Calculated properties

At the r2SCAN+rVV10 level, a surface Mo atom (bonded to 10 Mo, and to 2 O of the adsorbate; 0.1 Å above the adsorbate-free surface's top heavy atom; one of 2 alike) beside reacted RuO4 (split into ORu (on Mo) and 3 × O (on Mo)) on clean Mo(110) surface (areal coverage of 0.89 per square nanometer) (remark: other products may be lower) shows a shortest bond length Mo-Mo of 2.66 Å, a longest bond length Mo-Mo of 3.22 Å, a shortest bond length Mo-O (to the adsorbate) of 2.04 Å and a longest bond length Mo-O (to the adsorbate) of 2.18 Å.
According to DD-PBE0, interstitial O in amorphous Ga-Zn oxide (Ga:Zn = 1:2) (at a site where it rests at charge 0 as a peroxide ion, with O bonded to Zn at 1.92 Å, Zn at 2.08 Å, and O bonded to Ga at 1.88 Å, Zn at 2.03 Å) (remark: a learned potential made the glass; not checked against measurements, and a related check on crystals missed; a single hole may be bound too weakly; one site in one model; includes a lasting rearrangement of the glass) has a transition level below conduction band (-1/-2) of 2.02 eV and a transition level above valence band (-1/-2) of 1.75 eV.
At the HSE06 (relaxed in HSE06) + transition-state theory with r2SCAN prefactors level, O-vacancy defect in a-In-Ga-Zn-O of metal composition In:Ga:Zn = 5:1:3 (atomic) (mean across samples) (remark: a learned potential made the glass; not checked against measurements) shows a log10 of the defect's diffusivity in cm²/s (charge +2, at 100 °C) of -20.2, a log10 of the defect's diffusivity in cm²/s (charge +2, at 200 °C) of -16.2, a log10 of the defect's diffusivity in cm²/s (charge +2, at 300 °C) of -13.6 and a log10 of the defect's diffusivity in cm²/s (charge +2, at 400 °C) of -11.8.
According to rev-vdW-DF2, SiMe2(NMe2)2 adsorbed on bare RuO2(110) (not dissociated, surface concentration 0.85E14 cm-2) (remark: at best metastable, as a reacted form is lower in r2SCAN+rVV10) has a shortest bond from adsorbate N to surface Ru of 2.34 Å.
At the r2SCAN level, C-site F complexed with a C-site vacancy in 4H-carborundum (4H polytype, charge +1, on the C site with 4 Si at 1.89 Å and the C site with 4 Si at 1.88 to 1.90 Å, atom: Si with 1 F at 1.64 Å, 2 C at 1.83 Å and 1 Si at 2.43 Å, 1.6 Å from the defect) shows a Bader charge of Si (ground state) of 1.97 e and a change in the Bader charge of Si (from the perfect crystal) of -0.76 e.
At the ωB97M-V//r2SCAN+rVV10 level, the reaction SiH4 → SiH3* + H* (opening one of the surface's Si-O bonds) on dried amorphous SiO2, with strained, exposed Si and 1.4 free OH per nm² (1.45 nm² cell) (remark: not checked against measurements; one patch of a glass that a learned potential made; the slab has a lower form) shows a reaction energy (from the separated reactants to the adsorbed products) of -1.52 eV.
At the RPBE//r2SCAN+rVV10 level, the reaction HF(g) → F(surface) + 1/2 H2(g) on initially bare Ir(111), after adsorbing 3.9 F per nm² (0.76 nm² cell) (remark: r2SCAN+rVV10 missed its lab check) shows a mean reaction energy (from zero up to this coverage) of 0.56 eV.
According to r2SCAN, an O atom (bonded to 2 Ga and 1 Zn; 2.94 Å from the defect) at an O vacancy holding one H (charge +1; as H on metal; the missing O was bonded to 2 Ga and 1 Zn; nearest metals Ga at 1.9 Å, Zn at 2.7 Å, Ga at 3.1 Å, Zn at 3.2 Å and Ga at 3.3 Å) in low-density a-InGaZnO4 (ρ = 5.24 g/cm³) (remark: not checked against measurements; a learned potential made the glass; without the cell's charged background, about 0.2 eV higher per unit of positive charge; with the core hole its sign may differ) has an initial-state O 1s binding-energy shift (relative to its element's mean in the defect-free film) of 0.30 eV and an initial-state O 1s binding-energy shift (relative to the same atom without the defect) of 0.04 eV.